MS2 predicts that the (110) surface of periclase (MgO) (15.0 Å thick) (remark: doubtful: it includes the strain energy of another functional's geometry) has a surface energy of 2.40 J/m². In the lab, MgO (Fm-3m) shows a mean surface energy of 1 J/m² (298 K).
GGA-PBEsol predicts that a (10-10)-oriented hexagonal NiPdSi surface [P-62m] (5.3 Å thick) (remark: doubtful: it includes the strain energy of another functional's geometry) has a surface energy of 2.18 J/m².
r²SCAN gives the (100) surface of VO2(B) [C2/m] (11.5 Å film) (remark: doubtful: it includes the strain energy of another functional's geometry) a surface energy of 0.88 J/m².
DFT-LDA gives a (010)-oriented monoclinic ordered Hf0.5Ti0.5O2 surface [Pc] (14.8 Å thick) (remark: doubtful: it includes the strain energy of another functional's geometry) a surface energy of 1.92 J/m².
GGA-PBE predicts that a (11-20)-oriented rhombohedral ordered Mg0.5Zn0.5O surface [R-3m] (7.6 Å thick) has a surface energy of 1.74 J/m².
PET-MAD-S 1.6 (machine-learned potential) predicts that a (100)-oriented orthorhombic MoWVSi6 surface [Fmm2] (9.0 Å thick) has a surface energy of 2.31 J/m².
GGA-PBEsol predicts that a (001)-oriented monoclinic PdSb2 surface [C2/c] (15.0 Å thick) has a surface energy of 0.84 J/m².
r²SCAN predicts that the (11-20) surface of BaMgC2O6 [R-3m] (5.0 Å film) has a surface energy of 0.88 J/m².
GGA-PBEsol predicts that a (100)-oriented MnP-type WP surface (8.5 Å thick) has a surface energy of 2.52 J/m².
GGA-PBEsol predicts that a (11-20)-oriented trigonal PbSi3C4 surface [P3m1] (6.5 Å thick) has a surface energy of 1.30 J/m².
vdW-DF-cx predicts that the (11-20) surface of wurtzite InP [P63mc] (10.4 Å film) (remark: doubtful: it includes the strain energy of another functional's geometry) has a surface energy of 0.71 J/m². When InP (F-43m) is measured, the surface energy is 0.86 J/m² (single crystal, (110) face, indentation bend fracture).
WC predicts that the (110) surface of zinc-blende BeS [F-43m] (10.3 Å film) (remark: doubtful: it includes the strain energy of another functional's geometry) has a surface energy of 0.93 J/m².
SCAN predicts that a (001)-oriented B20 FeSi surface (11.2 Å thick) (remark: doubtful: it includes the strain energy of another functional's geometry) has a surface energy of 2.85 J/m².
r²SCAN gives a (10-10)-oriented trigonal Al2YN3 surface [P-3m1] (10.8 Å thick) (remark: doubtful: it includes the strain energy of another functional's geometry) a surface energy of 2.60 J/m².
rigid-ion Morse (force field) gives a (010)-oriented orthorhombic ZrO2 surface [Pca2_1] (5.1 Å thick) a surface energy of 2.71 J/m². Experimentally, ZrO2 (amorphous) has a mean surface energy of 0.5 J/m² (surface in air, drop solution calorimetry).
GGA-PBEsol gives a (010)-oriented monoclinic Al2GeSiO7 surface [Cm] (7.9 Å thick) a surface energy of 1.67 J/m².
GGA-PBE gives the (110) surface of HfSiO4 [I41/amd] (9.4 Å film) a surface energy of 1.19 J/m².
GGA-PBE gives a (100)-oriented orthorhombic PtTiSi2 surface [Pmn2_1] (4.0 Å thick) a surface energy of 1.13 J/m².
r²SCAN gives a (11-20)-oriented hexagonal CdSe surface [P6_3/mmc] (10.2 Å thick) a surface energy of 0.41 J/m².
PET-OMAD-S (machine-learned potential) predicts that a (11-20)-oriented trigonal Ge6SiC surface [P3m1] (5.7 Å thick) has a surface energy of 0.79 J/m².
GGA-PBE gives the (110) surface of NbC [F-43m] (13.7 Å film) a surface energy of 1.93 J/m². As measured, NbC (Fm-3m) has a mean surface energy of 2.35 J/m².
GGA-PBEsol gives a (010)-oriented monoclinic ZnCdMgO3 surface [Cm] (8.3 Å thick) a surface energy of 1.05 J/m².
rSCAN predicts that a (010)-oriented monoclinic ordered AlP0.75As0.25 surface [Cm] (3.9 Å thick) (remark: doubtful: it includes the strain energy of another functional's geometry) has a surface energy of 0.77 J/m².
GGA-PBE predicts that a (11-20)-oriented rhombohedral ordered Zn0.5Hg0.5Te surface [R3m] (6.8 Å thick) has a surface energy of 0.16 J/m².
GGA-PBE predicts that the (001) surface of PtNi3 [C2/c] (7.3 Å film) has a surface energy of 2.06 J/m².
r²SCAN gives the (101) surface of Bi2O2Te [I4/mmm] (3.8 Å film) a surface energy of 0.39 J/m².
revPBE gives the (100) surface of TiTaSiGe [Pmn21] (3.5 Å film) (remark: doubtful: it includes the strain energy of another functional's geometry) a surface energy of 1.55 J/m².
revTPSS predicts that a (0001)-oriented trigonal Te surface [P3_121] (6.0 Å thick) has a surface energy of 0.23 J/m².
r²SCAN gives a (100)-oriented tetragonal ZnCd2SSe2 surface [I-4m2] (4.2 Å thick) a surface energy of 0.34 J/m².
DFT-LDA gives a (001)-oriented cubic VC surface (12.3 Å thick) (remark: doubtful: it includes the strain energy of another functional's geometry) a surface energy of 1.72 J/m². Experiment gives VC (Fm-3m) a mean surface energy of 1.35 J/m².
r²SCAN predicts that the (010) surface of GaAlP2 [Pmc21] (6.7 Å film) (remark: doubtful: it includes the strain energy of another functional's geometry) has a surface energy of 0.75 J/m².
r²SCAN gives a (11-20)-oriented CoPdO2 delafossite surface (8.4 Å thick) (remark: doubtful: it includes the strain energy of another functional's geometry) a surface energy of 1.88 J/m².